DFT results

| formula | space group | case | theory | remark | result | expt. |
|---|---|---|---|---|---|---|
| V3TmO9 | C2/c | - | HSE06 | 4f levels left out | calculated smallest valence-to-conduction band separation at the same k-point 4.29 eV | - |
| Sn4CaTe5 | R-3m | against: InP | G0W0 from r2SCAN | - | calculated G₀W₀ quasiparticle band gap 0.71 eV | - |
| wurtzite-derived magnesium germanium nitride | - | - | r2SCAN, averaged at 300 K, over all directions | - | ⟨mh*⟩ 1.09 m_0 | - |
| Zr3Ca5F22 | P21212 | Ag interstitial defect (Ag_i) | r2SCAN, against HSE06's band edges | - | defect donor level below the conduction band edge 1.49 eV; min(ET − EV, EC − ET) for the deepest defect level 1.65 eV; acceptor energy level EA measured from the top of the valence band 6.29 eV | - |
| CdLuCsTe3 | Cmcm | - | NEVPT2 | - | E(⁴T_1(F)) of Co²⁺ 0.615 eV; Co²⁺ ⁴T_1(P) band position 2.20 eV | - |
| Er2SrSe4 | P2/m | - | r2SCAN+rVV10 | - | ΔHf -2.23 eV/atom | - |
| wittichenite-type Cu3SbS3 | - | - | r2SCAN | - | net magnetic moment μ 0.00 μ_B/atom | - |
| Sn15TiH64 | P1 | - | rev-vdW-DF2 | - | volume per atom 15.6 A^3/atom | - |
| Y3BCl3 | I4132 | - | r2SCAN | - | net magnetic moment μ 0.00 μ_B/atom | - |
| AgCu4Nd | F-43m | - | r2SCAN | 4f moments left out | net magnetic moment μ 0.00 μ_B/atom | - |
| TaTi2Si6 | C222 | - | r2SCAN | - | calculated bandgap 0.00 eV | - |
| Hf4YN6 | Cmcm | - | r2SCAN | - | ΔHf -1.97 eV/atom | - |
| scheelite-type barium tungsten oxide | I41/a | - | the study of doping limits (r2SCAN, against HSE06's band edges) | - | n-type pinning energy below the CBM 0.87 eV; Fermi-level limit for hole doping, measured upward from the top of the valence band 1.36 eV; lower of the n-type and p-type doping limits 0.87 eV | - |
| Ag24(AsO4)(PO4)7 | I23 | - | r2SCANh | - | ΔHf -1.19 eV/atom | - |
| IrMn3Ta2 | R-3m | (0001) surface plane | RPBE | - | hydrogen adsorption energy calculated with the RPBE functional -0.70 eV; sulfur adsorption energy calculated with the RPBE functional -2.59 eV; DFT-RPBE ΔΔE_ads(H − S) 1.89 eV | - |
| Mg2GeO4 (magnesium orthogermanate) | Pnma | - | r2SCAN | - | high-frequency dielectric constant ε∞ (r2SCAN) 3.00 | - |
| CsOsO3N (cesium nitridotrioxoosmate(VIII)) | Pnma | - | r2SCAN | - | bulk modulus B0 17 GPa | - |
| Ti3ZnO | Cmcm | - | r2SCAN | - | ΔHf -1.31 eV/atom | - |
| beta-tin(II) tetraborate | - | - | HSE06 | - | HSE06 hole complexity factor 0.9; smallest eigenvalue of the HSE06 hole effective mass tensor 1.51 m_0; largest principal hole effective mass (HSE06) 1.90 m_0; minimum same-k energy spacing between the topmost valence band and the next near the valence band maximum in HSE06 0.19 eV; assured p-type complexity factor at the HSE06 level 0.9; assured hole density-of-states effective mass (HSE06) 1.66 m_0 | - |
| LiSb2Te4 | R-3m | - | r2SCAN+D4 | - | bulk modulus B0 31 GPa | - |
| Fe3MnSi4 | R3 | (10-11) surface plane | r2SCAN | - | r2SCAN-calculated hydrogen adsorption energy ΔE_H -0.253 eV | - |
| monoclinic NiP2 | C2/c | - | the study of doping limits (r2SCAN, against HSE06's band edges) | - | n-type pinning energy below the CBM -1.16 eV; Fermi-level limit for hole doping, measured upward from the top of the valence band -0.78 eV; lower of the n-type and p-type doping limits -1.16 eV | - |
| LiSi2N3 | Cmc21 | - | the study of doping limits (r2SCAN+rVV10, against HSE06's band edges) | - | n-type pinning energy below the CBM 1.71 eV; Fermi-level limit for hole doping, measured upward from the top of the valence band 0.78 eV | - |
| delafossite copper(I) gallium oxide | - | - | r2SCAN | - | crystallographic density Dx 6.30 g/cm³; energy above the lowest-energy combination of other phases -12 meV atom⁻¹; E_coh per atom 4.61 eV/atom | density 6.034 g/cm³ (X-ray) |